Simulation summary

## MnVW$_4$Se$_{12}$ (P$\bar{6}$), spins: c
HSE06 with spin-orbit coupling, spins along c results
band gap by HSE06 with spin-orbit coupling: 0.46 eV
inversion energy by HSE06 (negative if inverted): 0.47 eV